According to r2SCAN with spin-orbit coupling, Ga4GeSiTe2 in I-4 has a r²SCAN single-axis weight of the spin polarisation at the bottom of the conduction band of 90 %, an overall proportion of CBM spin polarization along one axis from r2SCAN of 49 % and a valley splitting energy at the top of the valence band with the r2SCAN meta-GGA of 0.000 meV.
According to r2SCAN with spin-orbit coupling, SnInLiTe4 in I-4 has a r²SCAN single-axis weight of the spin polarisation at the bottom of the conduction band of 50 %, a spin splitting at the bottom of the conduction band with the r2SCAN meta-GGA of 0.000 meV, a VBM spin splitting (r2SCAN) of 18 meV, a Rashba coupling strength α_R at the bottom of the conduction band in r2SCAN of 0.10 eV Å and a r2SCAN-calculated Rashba SOC parameter α of the VB edge of 0.69 eV Å.
At the r2SCAN with spin-orbit coupling level, SnHfO3 in R3m shows a r²SCAN single-axis weight of the spin polarisation at the bottom of the conduction band of 71 %, a spin splitting at the bottom of the conduction band with the r2SCAN meta-GGA of 4 meV, a uniaxial share of the spin texture around the valence band maximum, calculated with r2SCAN of 93 %, a VBM spin splitting (r2SCAN) of 7 meV and a Rashba coupling strength α_R at the bottom of the conduction band in r2SCAN of 0.20 eV Å.
According to r2SCAN with spin-orbit coupling, HgPbSiSe4 in I-4 has a r²SCAN single-axis weight of the spin polarisation at the bottom of the conduction band of 50 % and a valley splitting energy at the top of the valence band with the r2SCAN meta-GGA of 0.000 meV.